r2SCAN on HSE06 geometries gives a vacancy on the La sublattice (VLa) in hexagonal La2O3 (charge -2, spin 1/2, about Cs symmetry, nucleus: La with 7 O at 2.29 to 2.93 Å, 4.86 Å from the atom with the most spin) (remark: this charge is never the stable one; the state is in doubt; the isotropic part lacks core polarization) a ¹³⁹La isotropic hyperfine coupling constant of 39.4 MHz and a ¹³⁹La dipolar hyperfine term A_dip (A∥ = A_iso + 2A_dip) of 18.1 MHz.